formula  theory  work of separation W_sep [J/m²]  minimum atom–atom distance between film and substrate [Å]  interface dipole potential [eV]
Fm-3m MgO(100) on Fm-3m NaBr(100)  r²SCAN+rVV10  0.260  3.16  0.459